1. low-density amorphous InGaZnO4 (5.53 g/cm³), Zn atom (bonded to 4 O; 2.37 Å from the defect) at an O vacancy holding one H (charge -1; as H on metal; the missing O was bonded to 1 Ga and 2 Zn; nearest metals Ga at 1.6 Å, Zn at 2.4 Å, Zn at 2.8 Å, Zn at 3.3 Å and Ga at 3.3 Å): LAK on r2SCAN geometries (remark: such values missed their lab check; a learned potential made the glass; metals trap two of the electrons, and in HSE06 such forms are almost never as stable as charge +1) quadrupole coupling C_Q of ⁶⁷Zn 33.8 MHz